According to r²SCAN, Sc2InGa in P4/mmm has a reflectance trough wavelength of 690 nm and a minimum reflectance of the dip of 47 %.

At the r²SCAN level, GeRu5Sc6 in Immm shows a reflectance trough wavelength of 450 nm and a minimum reflectance of the dip of 40 %.

According to r²SCAN, MnPt3 in I4/mmm has a reflectance trough wavelength of 610 nm and a minimum reflectance of the dip of 62 %.

At the r²SCAN level, CoFe in Imma shows a reflectance trough wavelength of 480 nm and a minimum reflectance of the dip of 49 %.

At the r²SCAN level, PtScZn in Cmcm shows a reflectance trough wavelength of 460 nm and a minimum reflectance of the dip of 36 %.

According to r²SCAN, ZrTaAl4 in F-43m has a reflectance trough wavelength of 720 nm and a minimum reflectance of the dip of 48 %.

At the r²SCAN level, BaCd2Ge2Li2 in R-3m shows a reflectance trough wavelength of 510 nm and a minimum reflectance of the dip of 39 %.

According to r²SCAN, CoMn2Si in I4/mmm has a reflectance trough wavelength of 510 nm and a minimum reflectance of the dip of 45 %.

At the r²SCAN level, SrCu5P2 in Immm shows a reflectance trough wavelength of 630 nm and a minimum reflectance of the dip of 25 %.

At the r²SCAN level, Mg2Ni2RhZn5 in P4/mbm shows a reflectance trough wavelength of 450 nm and a minimum reflectance of the dip of 43 %.

According to r²SCAN, InNiRhY in F-43m has a reflectance trough wavelength of 540 nm and a minimum reflectance of the dip of 46 %.

At the r²SCAN level, BaInSn in Imm2 shows a reflectance trough wavelength of 690 nm and a minimum reflectance of the dip of 49 %.